compound, space group, theory, remark, formation energy referenced to the P3m1 phases of InGaN2 and InAlN2 [meV per atom]
In3Al2GaN6, P31m, rSCAN, doubtful: it includes the strain energy of another functional's geometry, -1.623